DFT results

| formula | case | method | remark | ΔEB(Ru 3d5/2) relative to the substrate line [eV] |
|---|---|---|---|---|
| clean RuAl(110) surface | surface Ru atom (bonded to 6 Al and 4 Ru, and to Si of the adsorbate; 0.1 Å above the adsorbate-free surface's top heavy atom) beside reacted SiH2 (split into SiH (on Ru) and H (on Ru)), surface coverage 1.00 nm⁻² | PBEsol ΔSCF on r2SCAN+rVV10 geometries | its lab check passed, but had no case like this; other products may be lower | 0.19 |